compound & symmetry & system & theory & result \\
\hline
CrSi2 & Fm-3m & - & PW91 & lowest zone-center optical phonon frequency (negative if imaginary) 249.8 1/cm \\
CoAl & Imma & - & GGA-PBE & net magnetic moment μ 0.0 Bohr magnetons per atom \\
W$_{3}$MoSi$_{8}$ & C2/m & - & MACE-MPA-0 (machine-learned potential) & average volume per atom 14 Å^3/atom \\
SiGe & P2$_{1}$/m & ε$_{biax}$ = -2.4% in the (001) plane & GGA-PBE & unit-cell edge length a 5.465 Å; b 3.878 Å; c lattice constant 8.043 Å; volumetric mass density 3.925 g cm⁻³; mean nearest-neighbour (NN) spacing 2.377 Å; shortest Si–neighbor distance in the first coordination shell 2.352 Å \\
RbYCr$_{2}$O$_{6}$ & P4/mmm & ↑↓↑↓ spin stacking of (110) planes & GGA-PBE & volumetric mass density 5.545 g cm⁻³; mean nearest-neighbour (NN) spacing 2.051 Å \\
TiTaC2 & C2/m & +0.75% uniaxial strain along [001] & TPSS & D(E) averaged from about 0.2 eV below to about 0.2 eV above E$_{F}$ 0.291 states/eV per atom \\
NbMn$_{2}$Al & Fm-3m & under biaxial strain of +1% in the (001) plane, other dimensions fixed & GGA-PBEsol & net magnetic moment μ 0.5 Bohr magnetons per atom \\
Ge$_{3}$Si$_{3}$N$_{8}$ & R3 & - & HSE06@PBE & computed energy gap 4.3 eV \\